When Ba13In14OSe12 (space group Cm) is calculated with r²SCAN+rVV10, the atomic volume is 32.3 Å^3/atom.
We ran r2SCAN meta-GGA on orthorhombic UCrC₂ (space group Pnma, #62) and found that its atomic volume is 11.7 Å^3/atom.
When CaGdLuO4 (space group Pnma) is calculated with r2SCAN meta-GGA, the atomic volume is 13.5 Å^3/atom.
When Zr3Te (space group P42/n) is calculated with r2SCAN meta-GGA, the atomic volume is 22.9 Å^3/atom.
When orthorhombic Be₃MoN₄ (space group Pmn2₁, #31) is calculated with r²SCANh, the atomic volume is 8.8 Å^3/atom.
When Ta5SeS2 (space group P4mm) is calculated with r²SCAN+D4, the atomic volume is 18.1 Å^3/atom.
We ran r2SCAN meta-GGA on rhombohedral Ag₇Nb₈O₂₄ (space group R3, #146) and found that its atomic volume is 13.6 Å^3/atom.
We ran PBE0 on orthorhombic BaSrYAlO₅ (space group Ima2, #46) and found that its atomic volume is 14.1 Å^3/atom.